r2SCAN gives SrTaNO2 [#25] (remark: doubtful: it includes the strain energy of another functional's geometry) a formation energy per atom of -2.6 eV atom⁻¹.
PBEsol0 gives MgTiO3 [#148] (constrained to the MgSnO3 lattice) a calculated band gap of 5.7 eV. Measurements on unstrained MgTiO3 (R-3) find a band gap of 3.7 eV (298 K).
PBEsol predicts that ScAlO3 [R3m] has a Debye temperature from elastic constants of 766.0 K.
HSE06 predicts that In4YB3N8 [P3m1] has a calculated band gap of 1.1 eV.